DFT results

1. monocation [Cu(C2H4NO2)(H2O)3]⁺ in water solution, square pyramidal, doublet, ligand bound by 1 O on N and 1 carbonyl O, protonated at amide N; ligand, in any protonation state: acetohydroxamate: ωB97M-V/SMD//B3LYP-D4 with no outer waters Wiberg bond order from Cu to the ligand's O on N 0.28, Wiberg bond order from Cu to the ligand's carbonyl O 0.23, smallest WBI between Cu and a coordinated water molecule 0.06, largest Cu–O(water) Wiberg bond index 0.16